{"compound": "Sc2MgHf", "space_group": "P4/mmm", "method": "r2SCAN", "rigidity modulus [GPa]": 37.3, "Young's modulus E [GPa]": 93.4, "Poisson coefficient": 0.25, "D_calc [g/cm³]": 5.19, "B [GPa]": 62.7, "universal elastic anisotropy (AU)": 2.6}
{"compound": "Ca5ScZn6", "space_group": "Cmmm", "method": "r2SCAN", "wavelength of the dip in R(λ) [nm]": 580, "reflectivity at the dip wavelength [%]": 48}
{"compound": "PdAu3Al", "space_group": "C2/m", "method": "r2SCAN", "minimum Pd–Al interatomic distance [Å]": 2.54, "minimum Au–Al interatomic distance [Å]": 2.66}
{"compound": "CaLaPt4In2", "space_group": "P-6m2", "method": "r2SCAN", "Ca 3d partial density of states at the Fermi level per eV per Ca atom": 0.23, "La 5d partial density of states at the Fermi level per eV per La atom": 0.52, "La 4f partial density of states at the Fermi level per eV per La atom": 0.054, "Pt 5d partial density of states at the Fermi level per eV per Pt atom": 0.18, "In 5s partial density of states at the Fermi level per eV per In atom": 0.067, "In 5p partial density of states at the Fermi level per eV per In atom": 0.47}
{"compound": "FeTaTe2", "space_group": "Cm", "method": "HSE06", "computed energy band gap [eV]": 0.09}
{"compound": "Sc3RuAl3Ge2", "space_group": "P-62m", "method": "r2SCAN", "ΔHf [eV atom⁻¹]": -0.85}
{"compound": "YPdIn4", "space_group": "Cmcm", "method": "r2SCAN", "ε2^inter(3 eV)": 14, "ε2^inter(5 eV)": 5.5}
{"compound": "Rb2ZrBi2", "space_group": "Ibam", "method": "r²SCAN+rVV10", "EFG Vzz (Rb) [×10²¹ V/m²]": -1.53, "EFG asymmetry (Rb)": 0.77, "magnitude of the Rb quadrupole coupling constant [MHz]": 4.94, "highest pure quadrupole resonance frequency of rubidium [MHz]": 2.70, "EFG Vzz (Zr) [×10²¹ V/m²]": -6.54, "EFG asymmetry (Zr)": 0.03}
{"compound": "CePt2AlSi", "space_group": "P4/nmm", "method": "r2SCAN", "average Bader volume per Ce atom [Å3]": 19.6, "average Bader volume per Pt atom [Å3]": 26.6, "average Bader volume per Al atom [Å3]": 7.3, "average Bader volume per Si atom [Å3]": 11.9}
{"compound": "Ba4ScPu3O12", "space_group": "Im-3m", "method": "r2SCAN", "ΔHf [eV atom⁻¹]": -3.32}
{"compound": "Mg5Pt2AgIn2", "space_group": "P4/mbm", "method": "r2SCAN", "small-sphere absorption in water over the 400–700 nm range [μm²/μm³]": 15, "small-sphere absorption in water over the 700–1350 nm range [μm²/μm³]": 2.0}
{"compound": "Sr5Ga2Al3Sn", "space_group": "P-6m2", "method": "r2SCAN", "magnitude of the Al quadrupole coupling constant [MHz]": 2.37, "highest pure quadrupole resonance frequency of aluminum [MHz]": 0.662}
{"compound": "CoPd4Au", "space_group": "Pmmm", "method": "r2SCAN", "unscreened plasma energy of the conduction electrons [eV]": 5.49, "lowest unscreened intraband plasma energy over electric-field directions [eV]": 4.82, "plasmonic quality factor −ε1/ε2 at 633 nm": 0.65, "solar absorptance of an opaque sample [%]": 31, "T_vis of a 10 nm film [%]": 23, "width of the photon-energy range with hyperbolic dispersion [eV]": 0.00}
{"compound": "Ca3Al2P4", "space_group": "C2/c", "method": "HSE06", "computed energy band gap [eV]": 1.93}
{"compound": "MgV3O(PO4)3", "space_group": "P21/m", "method": "r²SCAN+U", "ΔHf [eV atom⁻¹]": -2.59}
{"compound": "Sc3IrGa3Sn2", "space_group": "P-62m", "method": "r2SCAN", "wavelength of the dip in R(λ) [nm]": 530, "reflectivity at the dip wavelength [%]": 47}